Calculations on a vanadium-on-Hf substitution in monoclinic hafnium oxide (charge +2, spin 1/2, about C1 symmetry, nucleus: Hf with 7 O at 2.01 to 2.29 Å, 2.14 Å from the atom with the most spin) with r²SCAN on HSE06 geometries (remark: hardly checked against measurements for such a metal; a lower, rearranged state exists; the isotropic part lacks core polarization) yield an isotropic hyperfine coupling constant of ¹⁷⁷Hf of -17.1 MHz and a dipolar ¹⁷⁷Hf hyperfine coupling constant T (A∥ = a$_{iso}$ + 2T) of -0.71 MHz.